When the first intermediate (INT1) of the TiF3-OTi(OH)3 + HF2⁻ reaction in water (Ti–O bond cleavage, cluster model of TiO2) (3 further explicit waters, etchant at 1 mol/L, a path on which the metal first binds the new group; at this point: with the bond whole and a new group other than water on the metal) is calculated with B3LYP-D4/C-PCM, the r(Ti–O_leaving) is 1.760 Å.
We ran B3LYP-D4/C-PCM on the first transition state in the aqueous cleavage of the Ti-O bond of Ti(OH)2F-OTi(OH)3 (a cluster model of TiO2) by H3PO4 (3 further explicit waters, etchant at 1 mol/L, a path on which the metal first binds the new group; at this point: Ti-O forms) and found that its r(Ti–O_leaving) is 1.794 Å, its imaginary frequency (absolute value) is 82 1/cm, its interatomic distance r(Ti-O) for the developing bond is 2.863 Å and its angle between the incoming and leaving groups at the reaction center is 78 degrees.